compound, space group, method, magnetization M [Bohr magnetons per atom]
orthorhombic CsMgUF₆, "Imma, orthorhombic", r2SCAN+U, 0.00